Q: What does GGA-PBEsol give for Ge3N4 (P31c) (under uniaxial strain of -2.4% in the [11-20] direction)?
A: The static dielectric constant is 10.
As measured, Ge3N4 (phase not stated) has a static permittivity of 6.5 (film).

Q: What does GGA-PBEsol give for Cs2CaMgAs2 (P-4m2)?
A: The static dielectric constant is 12.

Q: What does GGA-PBEsol give for BaSr2Zn3O6 (C2) (at 1.5 GPa)?
A: The static dielectric constant is 13.

Task: estimate the r²SCAN result for ordered Si2.5Ge0.5P4 (Cc) (remark: doubtful).
Answer: static dielectric constant 15

Q: What does r²SCAN give for HgPdTl2Br6 (C2/m) (same cell size and shape as Tl2PdHgCl6)?
A: The static dielectric constant is 12.

Q: What does GGA-PBEsol give for NbTaMg4N6 (Cm)?
A: The static dielectric constant is 10.

Task: estimate the r²SCAN result for BeCdSe2 (Cm) (at 1 GPa).
Answer: static dielectric constant 9

Task: estimate the GGA-PBEsol result for MgV2O6 (C2/m) (+1.6% biaxial strain in the (001) plane) (remark: doubtful: this method may have relaxed the cell to another structure than the given one).
Answer: static dielectric constant 13